DFT results

Ca0.5Ba0.5SnO3/KSb0.25Ta0.75O3 heterojunction, coherently strained to (001)-oriented KSb0.25Ta0.75O3 by a dielectric-dependent hybrid with spin–orbit coupling (remark: this method failed a lab check: barrier for electrons) → conduction band offset (KSb0.25Ta0.75O3 relative to Ca0.5Ba0.5SnO3) 0.214 eV
K0.5Na0.5TaO3/PbHf0.5Ti0.5O3 on PbHf0.5Ti0.5O3(001) by a dielectric-dependent hybrid with spin–orbit coupling (remark: this method failed a lab check: barrier for electrons) → conduction band offset (PbHf0.5Ti0.5O3 relative to K0.5Na0.5TaO3) 0.402 eV
Sn0.125Si0.875/Ge0.875Si0.125 heterojunction, coherently strained to (001)-oriented Si0.25Ge0.75 by HSE06 with spin–orbit coupling → conduction band offset (Ge0.875Si0.125 relative to Sn0.125Si0.875) 0.470 eV, valence band offset (Sn0.125Si0.875 relative to Ge0.875Si0.125) -0.382 eV, calculated band gap of Sn0.125Si0.875 0.768 eV, calculated band gap of Ge0.875Si0.125 0.856 eV
In0.0625Al0.8125Ga0.125N/AlN heterojunction, coherently strained to (0001)-oriented AlN by HSE06 with spin–orbit coupling → conduction band offset (AlN relative to In0.0625Al0.8125Ga0.125N) 0.656 eV, calculated band gap of In0.0625Al0.8125Ga0.125N 4.742 eV, calculated band gap of AlN 5.636 eV
Cd0.5625Zn0.4375Se/In0.25Ga0.75As0.25P0.25Sb0.5 heterojunction, coherently strained to (110)-oriented InP by HSE06 with spin–orbit coupling (remark: this method failed a lab check: barrier for electrons) → conduction band offset (In0.25Ga0.75As0.25P0.25Sb0.5 relative to Cd0.5625Zn0.4375Se) 0.377 eV
Pb0.5Sr0.5TiO3/LaLu0.25Al0.75O3 heterojunction, coherently strained to (001)-oriented SrTiO3 by a dielectric-dependent hybrid with spin–orbit coupling (remark: this method failed a lab check: barrier for electrons) → conduction band offset (LaLu0.25Al0.75O3 relative to Pb0.5Sr0.5TiO3) 2.707 eV
β-Ga1.75In0.25O3/β-Al1.25In0.5Ga0.25O3 heterojunction, coherently strained to (001)-oriented β-Al1.25In0.5Ga0.25O3 by a dielectric-dependent hybrid with spin–orbit coupling → conduction band offset (β-Al1.25In0.5Ga0.25O3 relative to β-Ga1.75In0.25O3) 0.563 eV, calculated band gap of β-Ga1.75In0.25O3 4.827 eV, calculated band gap of β-Al1.25In0.5Ga0.25O3 5.581 eV
Hg0.25Zn0.75Se0.75Te0.25/Zn0.25Cd0.75S0.4375Se0.5625 heterojunction, coherently strained to (001)-oriented InP by HSE06 with spin–orbit coupling → conduction band offset (Zn0.25Cd0.75S0.4375Se0.5625 relative to Hg0.25Zn0.75Se0.75Te0.25) -0.106 eV, valence band offset (Hg0.25Zn0.75Se0.75Te0.25 relative to Zn0.25Cd0.75S0.4375Se0.5625) 0.707 eV, calculated band gap of Hg0.25Zn0.75Se0.75Te0.25 1.199 eV, calculated band gap of Zn0.25Cd0.75S0.4375Se0.5625 1.800 eV
PbTi0.25Ge0.75O3/LaAl0.25Sc0.75O3 on CaZr0.75Ti0.25O3(001) by a dielectric-dependent hybrid with spin–orbit coupling (remark: this method failed a lab check: barrier for electrons) → conduction band offset (LaAl0.25Sc0.75O3 relative to PbTi0.25Ge0.75O3) 2.954 eV
Ge0.71875Si0.28125/Ge heterojunction, coherently strained to (001)-oriented Si0.25Ge0.75 by HSE06 with spin–orbit coupling → conduction band offset (Ge relative to Ge0.71875Si0.28125) 0.067 eV, valence band offset (Ge0.71875Si0.28125 relative to Ge) -0.280 eV, calculated band gap of Ge0.71875Si0.28125 0.917 eV, calculated band gap of Ge 0.704 eV
Zn0.6875Mg0.3125Se0.125Te0.875/Hg0.125Cd0.875S0.75Se0.25 heterojunction, coherently strained to (110)-oriented Cd0.75Mg0.25Se by HSE06 with spin–orbit coupling → conduction band offset (Hg0.125Cd0.875S0.75Se0.25 relative to Zn0.6875Mg0.3125Se0.125Te0.875) -1.488 eV, valence band offset (Zn0.6875Mg0.3125Se0.125Te0.875 relative to Hg0.125Cd0.875S0.75Se0.25) 0.790 eV, calculated band gap of Zn0.6875Mg0.3125Se0.125Te0.875 2.138 eV, calculated band gap of Hg0.125Cd0.875S0.75Se0.25 1.439 eV
In0.75Ga0.25P/InAs0.3125P0.6875 on In0.9375Ga0.0625P(001) by HSE06 with spin–orbit coupling → conduction band offset (InAs0.3125P0.6875 relative to In0.75Ga0.25P) -0.201 eV, valence band offset (In0.75Ga0.25P relative to InAs0.3125P0.6875) -0.173 eV, calculated band gap of In0.75Ga0.25P 1.399 eV, calculated band gap of InAs0.3125P0.6875 1.025 eV
Ga0.9375Al0.0625N/Ga0.25Al0.75N heterojunction, coherently strained to (0001)-oriented AlN by HSE06 with spin–orbit coupling → conduction band offset (Ga0.25Al0.75N relative to Ga0.9375Al0.0625N) 0.876 eV, calculated band gap of Ga0.9375Al0.0625N 3.453 eV, calculated band gap of Ga0.25Al0.75N 5.042 eV
Ge0.53125Si0.46875/Ge0.75Si0.25 heterojunction, coherently strained to (001)-oriented Ge0.75Si0.25 by HSE06 with spin–orbit coupling → conduction band offset (Ge0.75Si0.25 relative to Ge0.53125Si0.46875) 0.228 eV, valence band offset (Ge0.53125Si0.46875 relative to Ge0.75Si0.25) -0.140 eV, calculated band gap of Ge0.53125Si0.46875 0.836 eV, calculated band gap of Ge0.75Si0.25 0.925 eV
β-Ga1.75Al0.25O3/β-Al1.25In0.5Ga0.25O3 heterojunction, coherently strained to (001)-oriented β-Al1.25In0.5Ga0.25O3 by a dielectric-dependent hybrid with spin–orbit coupling → conduction band offset (β-Al1.25In0.5Ga0.25O3 relative to β-Ga1.75Al0.25O3) 0.257 eV, calculated band gap of β-Ga1.75Al0.25O3 5.146 eV, calculated band gap of β-Al1.25In0.5Ga0.25O3 5.581 eV
AlP0.4375Sb0.5625/AlAs0.4375Sb0.5625 on InP(110) by HSE06 with spin–orbit coupling → conduction band offset (AlAs0.4375Sb0.5625 relative to AlP0.4375Sb0.5625) 0.099 eV, valence band offset (AlP0.4375Sb0.5625 relative to AlAs0.4375Sb0.5625) -0.120 eV, calculated band gap of AlP0.4375Sb0.5625 1.420 eV, calculated band gap of AlAs0.4375Sb0.5625 1.399 eV
GaP0.8125As0.1875/GaP0.4375As0.5625 heterojunction, coherently strained to (001)-oriented GaAs0.375P0.625 by HSE06 with spin–orbit coupling → conduction band offset (GaP0.4375As0.5625 relative to GaP0.8125As0.1875) 0.118 eV, valence band offset (GaP0.8125As0.1875 relative to GaP0.4375As0.5625) -0.213 eV, calculated band gap of GaP0.8125As0.1875 2.026 eV, calculated band gap of GaP0.4375As0.5625 1.930 eV
Si0.5625Ge0.4375/Si0.96875Sn0.03125 on Si(001) by HSE06 with spin–orbit coupling → conduction band offset (Si0.96875Sn0.03125 relative to Si0.5625Ge0.4375) -0.162 eV, valence band offset (Si0.5625Ge0.4375 relative to Si0.96875Sn0.03125) 0.316 eV, calculated band gap of Si0.5625Ge0.4375 0.816 eV, calculated band gap of Si0.96875Sn0.03125 0.971 eV
In0.5Al0.5As0.9375P0.0625/InAs0.3125P0.6875 on InP(001) by HSE06 with spin–orbit coupling → conduction band offset (InAs0.3125P0.6875 relative to In0.5Al0.5As0.9375P0.0625) -0.405 eV, valence band offset (In0.5Al0.5As0.9375P0.0625 relative to InAs0.3125P0.6875) -0.045 eV, calculated band gap of In0.5Al0.5As0.9375P0.0625 1.471 eV, calculated band gap of InAs0.3125P0.6875 1.020 eV
In0.5625Ga0.4375As/In0.1875Al0.8125As0.75Sb0.25 on In0.5Ga0.5As(001) by HSE06 with spin–orbit coupling → conduction band offset (In0.1875Al0.8125As0.75Sb0.25 relative to In0.5625Ga0.4375As) 0.897 eV, valence band offset (In0.5625Ga0.4375As relative to In0.1875Al0.8125As0.75Sb0.25) 0.144 eV, calculated band gap of In0.5625Ga0.4375As 0.608 eV, calculated band gap of In0.1875Al0.8125As0.75Sb0.25 1.649 eV
Hg0.1875Zn0.8125S0.8125Te0.1875/Mg0.75Cd0.25S heterojunction, coherently strained to (001)-oriented MgS by HSE06 with spin–orbit coupling → conduction band offset (Mg0.75Cd0.25S relative to Hg0.1875Zn0.8125S0.8125Te0.1875) 0.550 eV, valence band offset (Hg0.1875Zn0.8125S0.8125Te0.1875 relative to Mg0.75Cd0.25S) 1.240 eV, calculated band gap of Hg0.1875Zn0.8125S0.8125Te0.1875 1.914 eV, calculated band gap of Mg0.75Cd0.25S 3.704 eV
AlSb/Ga0.75In0.25Sb heterojunction, coherently strained to (001)-oriented InP0.4375Sb0.5625 by HSE06 with spin–orbit coupling → conduction band offset (Ga0.75In0.25Sb relative to AlSb) -0.687 eV, valence band offset (AlSb relative to Ga0.75In0.25Sb) -0.448 eV, calculated band gap of AlSb 1.397 eV, calculated band gap of Ga0.75In0.25Sb 0.261 eV
Ba0.5Pb0.5Hf0.75Ti0.25O3/KTaO3 on Ba0.5Pb0.5Hf0.75Ti0.25O3(001) by a dielectric-dependent hybrid with spin–orbit coupling (remark: this method failed a lab check: barrier for electrons) → conduction band offset (KTaO3 relative to Ba0.5Pb0.5Hf0.75Ti0.25O3) -0.556 eV
Al0.1875Ga0.8125N/Al0.0625Ga0.9375N on ZnO(0001) by HSE06 with spin–orbit coupling → conduction band offset (Al0.0625Ga0.9375N relative to Al0.1875Ga0.8125N) -0.131 eV, calculated band gap of Al0.1875Ga0.8125N 3.342 eV, calculated band gap of Al0.0625Ga0.9375N 3.141 eV
ZnTe0.0625Se0.9375/Zn0.6875Hg0.3125Se heterojunction, coherently strained to (001)-oriented ZnTe0.0625Se0.9375 by HSE06 with spin–orbit coupling → conduction band offset (Zn0.6875Hg0.3125Se relative to ZnTe0.0625Se0.9375) -0.759 eV, valence band offset (ZnTe0.0625Se0.9375 relative to Zn0.6875Hg0.3125Se) -0.155 eV, calculated band gap of ZnTe0.0625Se0.9375 2.180 eV, calculated band gap of Zn0.6875Hg0.3125Se 1.266 eV
ZnTe/Al0.375In0.625As heterojunction, coherently strained to (110)-oriented AlP0.3125Sb0.6875 by HSE06 with spin–orbit coupling (remark: this method failed a lab check: barrier for electrons) → conduction band offset (Al0.375In0.625As relative to ZnTe) -1.121 eV
In0.4375Al0.5625P0.1875Sb0.8125/InAs heterojunction, coherently strained to (001)-oriented InAs by HSE06 with spin–orbit coupling → conduction band offset (InAs relative to In0.4375Al0.5625P0.1875Sb0.8125) -1.285 eV, valence band offset (In0.4375Al0.5625P0.1875Sb0.8125 relative to InAs) 0.372 eV, calculated band gap of In0.4375Al0.5625P0.1875Sb0.8125 1.213 eV, calculated band gap of InAs 0.300 eV
InP0.5625As0.4375/AlSb0.375As0.625 heterojunction, coherently strained to (001)-oriented InP by HSE06 with spin–orbit coupling → conduction band offset (AlSb0.375As0.625 relative to InP0.5625As0.4375) 0.727 eV, valence band offset (InP0.5625As0.4375 relative to AlSb0.375As0.625) -0.101 eV, calculated band gap of InP0.5625As0.4375 0.896 eV, calculated band gap of AlSb0.375As0.625 1.523 eV
BaTiO3/Ag0.5K0.5NbO3 heterojunction, coherently strained to (001)-oriented BaTiO3 by a dielectric-dependent hybrid with spin–orbit coupling (remark: this method failed a lab check: barrier for electrons) → conduction band offset (Ag0.5K0.5NbO3 relative to BaTiO3) -0.360 eV
Ga0.3125In0.6875P/GaP0.0625As0.9375 heterojunction, coherently strained to (001)-oriented GaAs by HSE06 with spin–orbit coupling → conduction band offset (GaP0.0625As0.9375 relative to Ga0.3125In0.6875P) 0.042 eV, valence band offset (Ga0.3125In0.6875P relative to GaP0.0625As0.9375) -0.358 eV, calculated band gap of Ga0.3125In0.6875P 1.670 eV, calculated band gap of GaP0.0625As0.9375 1.354 eV
Ga0.375In0.625As/InP0.6875As0.3125 heterojunction, coherently strained to (001)-oriented InP by HSE06 with spin–orbit coupling → conduction band offset (InP0.6875As0.3125 relative to Ga0.375In0.625As) 0.224 eV, valence band offset (Ga0.375In0.625As relative to InP0.6875As0.3125) 0.260 eV, calculated band gap of Ga0.375In0.625As 0.536 eV, calculated band gap of InP0.6875As0.3125 1.020 eV
Ga0.25Al0.75Sb/GaSb heterojunction, coherently strained to (001)-oriented GaSb by HSE06 with spin–orbit coupling → conduction band offset (GaSb relative to Ga0.25Al0.75Sb) -0.430 eV, valence band offset (Ga0.25Al0.75Sb relative to GaSb) -0.331 eV, calculated band gap of Ga0.25Al0.75Sb 1.350 eV, calculated band gap of GaSb 0.589 eV